HSE06 gives monoclinic CoZn5O6 (Cm) (remark: not the ground state) a largest local spin magnetic moment μ_spin of 2.514 Bohr magnetons. PBE gives Heusler AuAgZn2 a lowest zone-center optical phonon frequency (negative if imaginary) of 104.5 cm-1. r2SCAN gives monoclinic AgNi2F7 (C2/c) a net magnetization of 0.25 μ_B/atom. PBE gives tetragonal barium iron tantalate (P4/mmm) (collinear AFM, moments changing sign from one (100) plane to the next) an electronic density of states near the Fermi level (within about 0.4 eV) of 0.161 states/eV per atom, a largest local spin magnetic moment μ_spin of 3.500 Bohr magnetons and an E − EFM (reference started ferromagnetic) of -27.69 meV per Fe atom. PBE0@PBE gives a 2D form of indium monoselenide (uniaxial ΔL/L0 = +1.2% along the in-plane direction orthogonal to a shortest lattice vector) a calculated E_gap of 2.68 eV. r2SCAN predicts that tetragonal KBiHf2O6 (I-42m) (remark: doubtful) has a directional harmonic mean hole mass ⟨1/mh*⟩⁻¹ of 2.453 m_0. SCAN gives tetragonal TaHfN2 (P4/mmm) (remark: doubtful) an electronic density of states near the Fermi level (within about 0.2 eV) of 0.349 states/eV per atom. optB86b-vdW gives IrNi3Si4 (Pm) an electronic density of states near the Fermi level (within about 0.2 eV) of 0.272 states/eV per atom. PBE predicts that PdNiSi2 (P21) (+0.5% biaxial strain in the (010) plane) has a lattice constant a of 4.554 angstrom, a unit-cell parameter b of 4.877 angstrom, a length of lattice vector c of 4.724 angstrom, a crystal density of 7.010 g/cm^3, an average nearest-neighbor distance ⟨dNN⟩ of 2.426 angstrom and a shortest Pd–neighbor distance in the first coordination shell of 2.440 angstrom. LDA predicts that C14 TaMn2 ((0001) plane strained biaxially by +1.6%) has an electronic density of states near the Fermi level (within about 0.4 eV) of 1.476 states/eV per atom. MACE-MPA-0 (machine-learned potential) gives Zn2ZrSiO6 (R3) a lowest zone-center optical phonon frequency (negative if imaginary) of 65.25 cm-1. PBE predicts that orthorhombic Co2NiSi6 (Immm) (at p = 10 GPa) has a longest Ni bond length in the first coordination shell of 2.308 angstrom and a volumetric strain of -5.014 %.